Simulation summary

Task: estimate the LAK ΔSCF on r²SCAN geometries result for an O atom (neighbours Ga at 1.86 Å (which has 4 O), In at 2.03 Å (4 O), Zn at 2.14 Å (4 O); 2.02 Å from the defect) at an O vacancy holding one H (charge +1; as H on metal; the missing O was bonded to 1 In, 2 Ga and 1 Zn; nearest metals Ga at 2.0 Å, Ga at 2.0 Å, Zn at 2.1 Å, In at 2.4 Å and Zn at 3.7 Å) in InGaZnO₄ in a low-density amorphous state at 5.24 g/cm³ (remark: not checked against measurements; a learned potential made the glass; the structure isn't a minimum in HSE06; without the cell's charged background, about 0.2 eV higher per unit of positive charge).
Answer: O 1s core-level binding energy shift relative to the O average in the defect-free film -0.11 eV

Q: What does r²SCAN ΔSCF on r²SCAN+rVV10 geometries give for an O atom (in C3H6O2; bonded to C, and to Si of the surface) of reacted EtCOOH (turned into C4H9O2 (with CH3 from the slab, on Si)) on amorphous SiO₂ bearing 4.1 silicon-bound CH₃ groups per square nanometer (coverage 0.69 per nm²) (remark: not checked against measurements; one small patch, and a learned potential made the glass; other products may be lower)?
A: The core-level O 1s binding-energy shift (relative to O bonded to C in gaseous EtCOOH) is -1.04 eV, the initial-state part of the O 1s shift (relative to O bonded to C in gaseous EtCOOH) is 0.13 eV and the final-state (screening) part of the O 1s shift (relative to O bonded to C in gaseous EtCOOH) is -1.17 eV.